Calculated properties

With optB86b-vdW on r2SCAN geometries, we obtain for a Be-on-Ti substitution in TiSi in Pnma (remark: not checked against measurements) a solution energy of Be relative to bulk Be and bulk Ti of 3.25 eV. Calculations on the complex formed by a Ta-on-Hf substitution and a La-on-Hf substitution in m-HfO2 (charge +1, spin 1/2, about C1 symmetry, nucleus: Hf with 7 O at 2.02 to 2.23 Å, 3.12 Å from the atom with the most spin) with r2SCAN on HSE06 geometries (remark: the isotropic part lacks core polarization) yield an isotropic component of the ¹⁷⁷Hf hyperfine tensor of -8.05 MHz and an axial part (A∥ − A_iso)/2 of the ¹⁷⁷Hf hyperfine tensor of -0.38 MHz. With binary-encounter-Bethe (BEB) theory on G0W0 levels//ωB97X-D3(BJ), we obtain for gaseous SbHCl2 (name: dichlorohydridoantimony) (remark: not checked against measurements) a total electron ionization cross section at 100 eV of 11.1 Å², a total electron ionization cross section at 200 eV of 8.28 Å², a total electron ionization cross section at 500 eV of 4.62 Å² and a total electron ionization cross section at 1000 eV of 2.74 Å². Calculations on InGaZnO4 (R3m) with Sc on 6.25% of the Zn sites (7.7×10²⁰ cm⁻³) (crystal with Ga and Zn in separate layers, periodic array of neutral dopants, at the undoped r2SCAN lattice, no spin-orbit coupling) with LAK on r2SCAN geometries (remark: not checked against measurements) yield a n/ND of 1. With PBEsol on r2SCAN+rVV10 geometries, we obtain for the short-circuited Mo(110)/Pca2_1-Hf0.5Zr0.5O2(001)/Mo(110) heterostructure (8 cation planes thick, ordered alloy, bcc Mo strained to fit the film, abrupt single-domain model, polarization counted from cubic fluorite, with Sr in place of all the outermost cations and 1 O removed for each outermost cation at its top interface, polarized toward the top interface) (remark: not checked against measurements; the film became distorted at an interface) an out-of-plane electric field in the film (negative when opposite to the polarization) of 3.8 MV/cm. Calculations on an In atom (bonded to 5 O; to 6 O without the defect; 3.23 Å from the defect) at an O vacancy holding two H (charge 0; as two H on metals; the missing O was bonded to 2 Ga; nearest metals Ga at 1.7 Å, Ga at 1.9 Å, Ga at 2.6 Å, In at 3.4 Å and In at 3.5 Å) in amorphous In-Ga oxide (In:Ga = 1:2) with r2SCAN meta-GGA (remark: not checked against measurements; a learned potential made the glass; includes a lasting rearrangement of the glass; with the core hole its sign may differ) yield an initial-state In 1s core-level binding energy shift relative to the In average in the defect-free film of -0.06 eV and a change in the atom's initial-state In 1s binding energy on introducing the defect of 0.17 eV. Calculations on the etch step (*O)3Si(OH) + H2O(g) → (*O)2Si(OH)2 + *OH (H2O breaking the Si-O back bond, with a neighbouring group of the surface as the proton's relay) on α-cristobalite SiO2(101) with 4.9 NH2 per nm² (1.63 nm² cell) with rev-vdW-DF2//r2SCAN+rVV10 (remark: not checked against measurements; the surface is metastable, as it has a lower form) yield an E_ads of the reactant (negative if bound) of -0.51 eV, a ΔE (separated reactants → product) of 0.04 eV and a net energy change from non-interacting reactants to product at the preferred site among those tested of -0.05 eV. Calculations on an interstitial C defect in the near-interface region of an Al2O3/4H-SiC(0001) stack (3.1 Å past interface 1 into amorphous Al2O3 on the 4H-SiC(0001) Si face, bonds to 1 Al and 2 O when charged +2, to 4 Al when charged -4) with HSE06 hybrid DFT (remark: one site in one model; includes a wider rearrangement of the stack; the defect moves or rebonds away from this site; its depth differs with its charge; this method missed its lab check; includes rebonding) yield a configuration coordinate displacement ΔQ for the 0/-3 transition of 25.4 amu^½ Å. Calculations on one CH4 molecule in vitreous As2Se3 (guest in the most stable position of one cell, its centre 3.05 Å from the nearest atom of the empty glass, nearest guest–host pair H–As at 2.98 Å) with PBE0-D3(BJ) on r2SCAN+rVV10 geometries (remark: not checked against measurements; a learned potential made the glass) yield a solution energy E_sol (gas-phase reference, negative = bound) of -0.25 eV. With PBEsol on r2SCAN+rVV10 geometries, we obtain for a polar o-phase (Pca21) Hf0.5Zr0.5O2 (001) layer between two grounded Si-terminated CoSi2 (001) contacts (8 cation planes thick, ordered alloy, fluorite-type CoSi2 strained to fit the film, abrupt single-domain model, polarization counted from cubic fluorite, with 1 O added for each outermost cation at its top interface) (remark: not checked against measurements; the electrode is strained by up to 5.1%; an electrode reconstructed) a shift in the average of the top and bottom electron barriers on switching the polarization from down to up of -0.13 eV and an energy difference between polarization states (up minus down) of -0.11 J/m². Calculations on the complex formed by a Mg-on-Si substitution and a Ga-on-Si substitution in 4H-SiC (most favourable atomic arrangement for each defect charge) with HSE06 hybrid DFT (remark: the spin is unsure; not checked against measurements) yield a shift of the defect formation energy on -1.5% hydrostatic volume change, q = -1, Fermi level pinned at the valence band maximum of 262 meV, a shift of the defect formation energy on +1.5% hydrostatic volume change, q = -1, Fermi level pinned at the valence band maximum of -260 meV, a change in defect formation energy at -2% biaxial strain in the (001) plane for charge state -1, with the Fermi level at the VBM of 495 meV, a change in defect formation energy at +2% biaxial strain in the (001) plane for charge state -1, with the Fermi level at the VBM of -768 meV, a ΔE_form (-1% strain, uniaxial stress ∥ [100], q = -1, EF at VBM, most stable orientation) of 36 meV and a ΔE_form (+1% strain, uniaxial stress ∥ [100], q = -1, EF at VBM, most stable orientation) of -180 meV. With HISS, we obtain for O-site N near the a-Al2O3/a-InGa3Zn2O8 interface (z = 6.3 Å into a-InGa3Zn2O8 (z = 0 at interface 1), bonding neighbors: 1 Ga, 2 In, 1 Zn) (remark: one site in one model; a metastable level in HSE06; includes a wider rearrangement of the stack; a lower state of another sort isn't counted; not converged with the cell's size; an unsure charge correction; the same calculation in HSE06 missed its lab check) a Fermi level above the amorphous InGa3Zn2O8 VBM at which charge states +5 and +4 have equal formation energy of 2.75 eV and a Fermi level above the amorphous InGa3Zn2O8 VBM at which charge states +4 and +3 have equal formation energy of 2.69 eV. With r2SCAN meta-GGA, we obtain for a F interstitial defect in HfB2 in P6/mmm (p(HF) = p(H2) = 1 bar, assuming no compound formation) (remark: not checked against measurements) a log10 of the fluorine solubility (atoms per host atom) at 100 °C of -84.6, a log10 of the fluorine solubility (atoms per host atom) at 400 °C of -49.2 and a log10 of the fluorine solubility (atoms per host atom) at 800 °C of -32.8. With r2SCAN+rVV10, we obtain for a surface Ru atom (bonded to 4 H and 9 Ru; 0.1 Å above the adsorbate-free surface's top heavy atom) beside intact adsorbed SO2 on H-covered Ru(0001) (θ = 1 ML, fcc sites) (surface concentration Γ = 0.99 nm⁻²) (remark: a bond of the surface opens) a minimum Ru–H bond length of 1.59 angstrom, a longest Ru-H bond distance of 1.83 angstrom, a smallest bond length d(Ru–Ru) of 2.71 angstrom and a largest bond length d(Ru–Ru) of 2.74 angstrom. With LAK on r2SCAN geometries, we obtain for an O atom (bonded to 3 In; 3.15 Å from the defect) at an O vacancy holding one H (charge -1; as H on metal; the missing O was bonded to 3 In; nearest metals In at 1.7 Å, In at 1.9 Å, In at 2.2 Å, In at 3.3 Å and In at 3.7 Å) in non-crystalline In-Zn oxide of metal composition In:Zn = 2:1 (remark: such values missed their lab check; a learned potential made the glass; it may ionize in a larger cell; metals trap two of the electrons, and in HSE06 such forms are almost never as stable as charge +1) a ¹⁷O quadrupole coupling C_Q (eQV_zz/h) of 4.01 MHz. With ωB97M-V/SMD//B3LYP-D4 with 12 explicit outer waters, we obtain for [Hg(C3H4N2)2(H2O)3]2+ in water (square pyramidal, singlet, ligand bound by 2 ring N, protonated at ring N ×2; ligand, in any protonation state: imidazole) a total IAO charge on the outer water molecules of 0.33 e.